Ti3Mo2Co (P4/mmm), (110) surface, 8.7 Å film by r2SCAN (remark: doubtful) -> average nearest-neighbour interatomic distance 2.576 Å, height difference between the highest and lowest nuclei in the film 6.535 Å, shortest interatomic distance 2.444 Å
hexagonal Mg3N2(10-10) (P63/mmc), 12.0-Å-thick slab by HSE06 -> average nearest-neighbour interatomic distance 2.044 Å, height difference between the highest and lowest nuclei in the film 10.81 Å, shortest interatomic distance 1.930 Å